compound, space group, functional, remark, result
ScTaZn4, "P6_3mc, no. 186", DFT-LDA, -, mean density of states in a window of roughly ±0.4 eV centred on EF 0.979 states/eV per atom
SrO4, "C2/c, no. 15", LAK, doubtful: it includes the strain energy of another functional's geometry, formation enthalpy -1.18 eV per atom